First-principles data

Q: What does RPBE at r2SCAN's lattice give for N_Ga in gallium nitride (charge 0, C3v symmetry, local vibrational mode: the 3rd highest of 4 found about its light atoms, 2-fold degenerate, in a phonon gap) (remark: its lab check passed, but had no case like this; the structure may be metastable in r2SCAN; further local modes may be missing; may depend on the cell's size and k-points)?
A: The harm. freq. is 469 cm^-1.

Q: What does HSE06 (relaxed in HSE06) give for fluorine incorporated in place of oxygen in an amorphous In-Zn-O network (In-to-Zn ratio of 1 to 1) (Fermi level at the conduction band edge, reference states ½F2 and ½O2, oxygen site with original nearest neighbors Zn (1.97 Å) and In (2.17, 2.17, 2.22 Å)) (remark: a learned potential made the glass; not checked against measurements; one site in one model)?
A: The formation energy in charge state +1 is -1.44 eV.

Q: What does r²SCAN give for Cl substituting for Si at the Σ5 (310)[001] symmetric tilt grain boundary in fluorite CoSi2 (solute coverage 1.12 atoms/nm²) (remark: a lower structure may exist)?
A: The d_min(Cl-Co) is 2.17 Å, the d_min(Cl-Si) is 2.38 Å, the Q_Bader of solute Cl is -0.77 e and the solute-induced expansion normal to the boundary (relative to the clean boundary) is 0.03 Å.

Task: estimate the RPBE result for Ir self-interstitial diffusion along the Σ5(310)[001] symmetric tilt grain boundary of CsCl-type IrAl (remark: not checked against measurements).
Answer: E_segr vs the same defect in bulk IrAl (<0 = bound) -6.89 eV

Q: What does scalar-relativistic ωB97M-V give for the Ti–Re pair (neutral atoms, isolated) (lowest-energy state found, zero impact parameter, as a function of c.m. collision energy) (remark: not checked against measurements; lacks spin-orbit coupling, which matters here)?
A: The r_min(E = 1 eV) is 1.646 Å, the r_min(E = 3 eV) is 1.563 Å, the r_min(E = 10 eV) is 1.424 Å, the r_min(E = 30 eV) is 1.261 Å and the r_min(E = 100 eV) is 1.045 Å.

Task: estimate the a collision-limit estimate on PBE0-D3(BJ) result for the gas-phase reaction AlH2(hmds) → AlH2 + hmds (hmds: bis(trimethylsilyl)amido) (remark: not checked against measurements).
Answer: upper bound on log10(k∞/s⁻¹) at 200 °C -29.7, upper bound on log10(k∞/s⁻¹) at 300 °C -21.1 and upper bound on log10(k∞/s⁻¹) at 400 °C -15.1

Task: estimate the r2SCAN+rVV10 result for the reaction GaCH3(g) → GaCH3* (adsorption of a growth species) on clean AlN(0001)-2×2 with Al adatoms (1.00 nm² cell) (remark: not checked against measurements; includes a rearrangement of the surface).
Answer: adsorbate binding energy E_b (negative if bound) -2.92 eV

Task: estimate the HSE06 on r2SCAN geometries result for an O atom (bonded to 1 In, 1 Ga and 1 Zn; 2.98 Å from the defect) at an O vacancy holding one H (charge -1; as H on metal; the missing O was bonded to 1 Ga and 2 Zn; nearest metals Ga at 1.9 Å, Zn at 2.0 Å, Zn at 2.5 Å, Zn at 3.5 Å and Zn at 3.6 Å) in a-InGaZnO (In:Ga:Zn = 1:1:4) (remark: such values missed their lab check; a learned potential made the glass; metals trap two of the electrons, and in HSE06 such forms are almost never as stable as charge +1; includes a lasting rearrangement of the glass).
Answer: NQCC C_Q for ¹⁷O -4.27 MHz

Task: estimate the harmonic transition-state theory on RPBE//rev-vdW-DF2 result for CF3C(O)CCOH(ads) → CF3C(O)CCO(ads) + H(ads) on the Ir(211) surface.
Answer: lg(k_fwd/s⁻¹) at 200 °C 8.1, lg(k_fwd/s⁻¹) at 300 °C 9.0, lg(k_fwd/s⁻¹) at 400 °C 9.7, log10(k_rev/s⁻¹) at 300 °C, per site at unit coverages 2.8 and common logarithm of the reaction probability per molecule striking the surface from the gas at 300 °C 0.0

Q: What does harmonic transition-state theory on rev-vdW-DF2 give for the reaction SiH3Cl(a) → SiH3(a) + Cl(a) on δ-Ni2Si(100), Ni termination, b < a < c axis convention (remark: this method missed its lab check on barriers; the barrier may be too low, as DFT didn't follow the whole path; it probably has a faster way to split)?
A: The lg(k_fwd/s⁻¹) at 200 °C is 6.5, the lg(k_fwd/s⁻¹) at 300 °C is 7.6, the lg(k_fwd/s⁻¹) at 400 °C is 8.4, the log10(k_rev/s⁻¹) at 300 °C, per site at unit coverages is 2.9 and the common logarithm of the reaction probability per molecule striking the surface from the gas at 300 °C is 0.0.

Task: estimate the transition-state theory on ωB97M-V//r2SCAN+rVV10 result for trimethylaluminium adsorbed on a full inhibitor layer of bis(dimethylamino)dimethylsilane (bound by SiMe2(NMe2)2 + H* → SiC4H12N* + C2H7N; 1.8 per nm²), less one molecule per cell, on OH-terminated amorphous Al2O3 (7.2 OH nm⁻²) (supercell area 1.11 nm², p_gas = 10 Pa) (remark: not checked against measurements; one patch of a glass that a learned potential made; the slab has a lower form; with estimated vibrations).
Answer: common logarithm of the fraction of sites occupied by the intact molecule at equilibrium at 250 °C, disregarding reactions 0.0

Task: estimate the ωB97M-V/C-PCM//B3LYP-D4 result for the aqueous cleavage of the Si-O bond of Si(OH)3-OH by H3PO4 (3 further explicit waters, etchant at 1 mol/L, associative path) (remark: this method missed its lab check).
Answer: complexation free energy at 25 °C (reactant complex minus separated reactants) 5.4 kJ mol⁻¹, G_rel of the 1st TS (forming Si–O bond, 25 °C, zero at separated reactants) 44.4 kJ mol⁻¹, relative Gibbs energy of intermediate 1 (adduct, 25 °C, separated reactants = 0) 42.0 kJ mol⁻¹, free energy of the hydrogen-transfer transition state TS2 with respect to the isolated reactants at 25 °C 61.5 kJ mol⁻¹, Gibbs energy ΔG of the 2nd intermediate (addition complex) relative to the infinitely separated reactants at 25 °C 33.7 kJ mol⁻¹ and ΔG‡ for Si-O bond cleavage via TS3 measured from the separated reactants at 25 °C 34.9 kJ mol⁻¹

Task: estimate the HSE06 on r2SCAN geometries result for an isolated Mo atom dissolved in a-SiOC (9% C, no H) (q = 0 e, averaged over the simulation cells) (remark: not checked against measurements; the glass is a bond-switching model).
Answer: ΔE‡ for 10 Å migration from the lowest-energy site 3.12 eV

Task: estimate the ωB97M-V//ωB97X-D3(BJ) result for gaseous SbO2Br (name: bromodioxoantimony) (remark: not checked against measurements).
Answer: vertical ionization energy 11.15 eV, IE_ad 10.64 eV, EA_v 2.10 eV and adiabatic electron affinity E_ea 3.49 eV

Q: What does PW6B95-D3(BJ)//ωB97X-D3(BJ) give for gas-phase abstraction from SiHCl3 by NH2 to form SiCl3 and NH3 (remark: the same calculation in ωB97M-V missed its lab check on activation energies)?
A: The activation enthalpy at 298 K relative to the separated reactants on the doublet surface is 5.2 kJ mol⁻¹.

Task: estimate the ωB97M-V/SMD//B3LYP-D4 result for the aqueous cleavage of the Si-Cl bond of Si(OSiH3)2(OH)-Cl (a cluster model of SiO2 with leftover Cl) by HF (3 further explicit waters, etchant at 1 mol/L, associative path) (remark: this method missed its lab check).
Answer: complexation free energy at 25 °C (reactant complex minus separated reactants) 23.0 kJ mol⁻¹, relative Gibbs free energy of TS1 (Si-F bond forming and 2 H transfers, 25 °C, separated reactants set to zero) 45.1 kJ mol⁻¹, ΔG(separated reactants → intermediate adduct) at 25 °C 24.7 kJ mol⁻¹ and ΔG of the product complex vs. separated reactants (25 °C) -22.4 kJ mol⁻¹